{"compound": "aminated monoclinic HfO2(001) (bridging NH2: 3.8 nm⁻², bridging OH: 3.8 nm⁻²)", "system": "surface Hf atom (bonded to 6 O; 1.7 Å below the adsorbate-free surface's top heavy atom) beside reacted Sn(NMe2)4 (turned into C8H25N4Sn (with H from the slab, on Hf and N)), adsorption density 0.95 nm⁻²", "method": "r2SCAN+rVV10", "remark": "the surface is metastable, as it has a lower form; other products may be lower", "smallest bonded Hf–O distance [Å]": 1.98, "longest Hf–O bond length [Å]": 2.33}